HSE06 run on N_O near the a-SiO2/a-InGaZnO4 interface, at a depth of 2.5 Å in amorphous InGaZnO4 from interface 1, with 1 Ga, 1 In and 1 Zn nearest neighbors (remark: one site in one model) finished: M_tot (spin) for charge state +1 = 0.00 Bohr magnetons, shortest bond length of the N atom, to O, charge state +1 = 1.498 angstrom, IAO atomic charge of N for the defect in charge state +1 = -0.74 e
HSE06 run on F-decorated O vacancy near the SiO2/Si(001) interface in model 3, at a depth of 5.6 Å in amorphous SiO2 from interface 1 (remark: one site in one model) finished: M_tot (spin) for charge state 0 = 1 Bohr magnetons, shortest bond length of the F atom, to Si, charge state 0 = 1.583 angstrom, IAO atomic charge of F for the defect in charge state 0 = -0.53 e, max. Hirshfeld spin per atom (Si, q = 0) = 0.65 Bohr magnetons
HSE06 run on O vacancy with added N near the amorphous HfO2/amorphous Al2O3 interface, at a depth of 0.1 Å in amorphous Al2O3 from interface 1 (remark: one site in one model) finished: M_tot (spin) for charge state -1 = 0.00 Bohr magnetons, shortest bond length of the N atom, to Al, charge state -1 = 1.812 angstrom, IAO atomic charge of N for the defect in charge state -1 = -1.02 e
HSE06+D3(BJ) run on O dangling bond (backed by two Hf) with F in place of the O near the interface of amorphous HfO2 on monolayer MoS2, at a depth of 1.4 Å in amorphous HfO2 from interface 2 (remark: one site in one model) finished: M_tot (spin) for charge state 0 = 0.00 Bohr magnetons, shortest bond length of the F atom, to Hf, charge state 0 = 2.058 angstrom, IAO atomic charge of F for the defect in charge state 0 = -0.53 e
HSE06 run on V_O near the a-SiO2/β-Ga2O3(-201) interface, β-Ga2O3 side of interface 1, 2.9 Å deep, site bound to 4 Ga atoms (remark: one site in one model) finished: M_tot (spin) for charge state 0 = 0.00 Bohr magnetons, smallest Ga-Ga interatomic distance across the vacant site (charge state 0) = 2.56 angstrom
HSE06 run on Si on C's site near the interface of nitrided SiO2 on the polar faces of 4H-SiC, 0.7 Å into the 4H-SiC from interface 1, the Si face, (0001), of 4H-SiC against nitrided SiO2, at a site bonded to 4 Si (remark: one site in one model; its rebonding leaves an atom further out short of a bond) finished: M_tot (spin) for charge state +4 = 0.00 Bohr magnetons, shortest bond length of the Si atom, to N, charge state +4 = 1.705 angstrom, IAO atomic charge of Si for the defect in charge state +4 = 0.92 e
HSE06 run on Ti on Si's site near the interface of SiO2 on Si0.75Ge0.25(001) strained to Si, a-SiO2 side, 1.3 Å from interface 1, site with 4 O nearest neighbors (remark: one site in one model) finished: M_tot (spin) for charge state 0 = 0.00 Bohr magnetons, shortest bond length of the Ti atom, to O, charge state 0 = 1.774 angstrom, IAO atomic charge of Ti for the defect in charge state 0 = 1.57 e
HSE06 run on an N vacancy near the interface of Si3N4 on the polar faces of Al0.25Ga0.75N, 1.4 Å into the Al0.25Ga0.75N from interface 1, the metal face, (0001), of Al0.25Ga0.75N against Si3N4, at a site bonded to 4 Ga (remark: one site in one model) finished: M_tot (spin) for charge state -1 = 0.00 Bohr magnetons, smallest Ga-Ga interatomic distance across the vacant site (charge state -1) = 2.59 angstrom
HSE06 run on Sn on Ga's site near the interface of amorphous HfO2 on amorphous InGaZnO4, 2.9 Å into the amorphous InGaZnO4 from interface 1, at a site bonded to 4 O (remark: one site in one model) finished: M_tot (spin) for charge state +1 = 0.00 Bohr magnetons, shortest bond length of the Sn atom, to O, charge state +1 = 1.960 angstrom, IAO atomic charge of Sn for the defect in charge state +1 = 1.74 e
r2SCAN run on single Ca interstitial in silicon-rich amorphous SiN:H with 13% H content, for q = +2, averaged over cells with only the lowest-energy site of each counted (remark: the glass is a bond-switching model) finished: N↑ − N↓ = 0.0 Bohr magnetons
r2SCAN+rVV10 run on one He atom on free-standing graphene with a 16-atom hole (four rings, fused as in pyrene) whose 10 rim atoms each carry one F, at the vdW adsorption minimum (remark: the spin state depends on the k-mesh) finished: total m_spin = 0.12 Bohr magnetons
HSE06 run on a Ga vacancy near the interface of pseudomorphic Al0.5Ga0.5N on GaN(0001), 4.1 Å into the Al0.5Ga0.5N from interface 1, the Ga face, (0001), of GaN against Al0.5Ga0.5N, at a site bonded to 4 N (remark: one site in one model; the defect moves or rebonds away from this site) finished: M_tot (spin) for charge state +4 = 1 Bohr magnetons, smallest N-N interatomic distance across the vacant site (charge state +4) = 1.26 angstrom, max. Hirshfeld spin per atom (N, q = +4) = 0.74 Bohr magnetons
HSE06 run on near-interface O vacancy complexed with 2 F atoms for SiO2 on the polar faces of Al0.25Ga0.75N, 1.0 Å deep in a-SiO2 beyond interface no. 1 (metal-polar Al0.25Ga0.75N(0001)) (remark: one site in one model) finished: M_tot (spin) for charge state +1 = 1 Bohr magnetons, max. Hirshfeld spin per atom (N, q = +1) = 0.73 Bohr magnetons
HSE06 run on interstitial C near the a-HfO2/a-InGaZn4O7 interface, 4.5 Å into the amorphous InGaZn4O7 from interface 2, bonded to 3 O at charge +4, bonded to 1 Ga + 2 O at charge +2 (remark: one site in one model) finished: M_tot (spin) for charge state +2 = 0.00 Bohr magnetons, shortest bond length of the C atom, to O, charge state +2 = 1.266 angstrom, IAO atomic charge of C for the defect in charge state +2 = 0.33 e
HSE06 run on an As vacancy with added H near the interface of Al2O3 on As-terminated In0.5Ga0.5As(001), 1.1 Å into the In0.5Ga0.5As from interface 1, the upper As-terminated (001) face of In0.5Ga0.5As against Al2O3 (remark: one site in one model) finished: M_tot (spin) for charge state +2 = 0.00 Bohr magnetons, shortest bond length of the H atom, to Ga, charge state +2 = 1.591 angstrom, IAO atomic charge of H for the defect in charge state +2 = -0.14 e
HSE06 run on Mg on Ga's site with added H near the interface of amorphous Al2O3 on β-Ga2O3(-201), 2.2 Å into the β-Ga2O3 from interface 1 (remark: one site in one model; its depth differs with its charge) finished: M_tot (spin) for charge state 0 = 0.00 Bohr magnetons
HSE06 run on O vacancy with 2 N in place of 2 O beside it near the interface of Al2SiO5 on GaN(0001), 0.8 Å into amorphous Al2SiO5 from interface 1 (Ga face, (0001), of GaN) (remark: one site in one model; its depth differs with its charge) finished: M_tot (spin) for charge state -1 = 1 Bohr magnetons, max. Hirshfeld spin per atom (Ga, q = -1) = 0.48 Bohr magnetons
HSE06 run on interstitial K near the Si4O5N2/Si(001) interface, 0.3 Å into the Si from interface 2, bonded to 1 H + 2 N + 6 O at charge +1, bonded to 1 H + 2 N + 2 O + 2 Si at charge -1 (remark: one site in one model) finished: M_tot (spin) for charge state 0 = 1 Bohr magnetons, shortest bond length of the K atom, to O, charge state 0 = 2.569 angstrom, IAO atomic charge of K for the defect in charge state 0 = 0.84 e, max. Hirshfeld spin per atom (Si, q = 0) = 0.42 Bohr magnetons
HSE06 run on Si_In near the a-HfO2/a-In3GaZn2O8 interface, a-In3GaZn2O8 side, 0.4 Å from interface 2, site with 6 O nearest neighbors (remark: one site in one model) finished: M_tot (spin) for charge state +1 = 0.00 Bohr magnetons, shortest bond length of the Si atom, to O, charge state +1 = 1.648 angstrom, IAO atomic charge of Si for the defect in charge state +1 = 1.66 e
HSE06 run on interstitial O near the interfaces of the HfO2/SiO2 stack on Si(110), 4.1 Å into the amorphous HfO2 from interface 3, the second interface of SiO2 with HfO2, bonded to 2 Hf + 1 O at charge 0, bonded to 3 Hf at charge -2 (remark: one site in one model) finished: M_tot (spin) for charge state 0 = 0.00 Bohr magnetons, closest-neighbor bond length of the O atom, to another O, charge state 0 = 1.441 angstrom, IAO atomic charge of O for the defect in charge state 0 = -0.42 e
HSE06 run on complex of hydrogen with silicon-site nitrogen close to where HfO2 meets (001)-oriented Si, interface 1 (HfO2 on the upper Si(001) face), 1.8 Å into the Si (remark: one site in one model; the passivant doesn't stay bonded at the defect) finished: M_tot (spin) for charge state +1 = 1 Bohr magnetons, max. Hirshfeld spin per atom (Si, q = +1) = 0.51 Bohr magnetons